Computed values

crystal; symmetry; system; method; remark; result
Ti2CN; I41/amd, No. 141; oxygen interstitial (O_i), O takes a site of N and pushes that atom out, under 1 bar each of H2O and H2, if no compound forms; r²SCAN+rVV10 on rescaled r²SCAN geometries; "not checked against measurements; the lowest interstitial has a host atom off its site, which may take a high barrier to reach; in the undisturbed crystal it would dissolve less, bind to vacancies much more strongly and perhaps move faster"; "log10 of the oxygen solubility (atoms per host atom) at 100 °C -41.7; log10 of the oxygen solubility (atoms per host atom) at 400 °C -23.9; log10 of the oxygen solubility (atoms per host atom) at 800 °C -15.4"
NbSi2; P6222; interstitial O, under 1 bar of O2, if no compound forms; r²SCAN+rVV10 on rescaled r²SCAN geometries; not checked against measurements; log10 of the oxygen solubility (atoms per host atom) at 800 °C -2.5